{"compound": "Y2PdSn", "space_group": "Amm2", "method": "r²SCAN", "mass density [g cm⁻³]": 6.645, "average distance from each atom to its closest neighbor [Å]": 2.968, "lattice constant a [Å]": 4.449, "unit cell dimension b [Å]": 4.037, "c-axis length [Å]": 11.21, "⟨d_NN⟩ (Sn site, 9-fold coordination) [Å]": 3.071}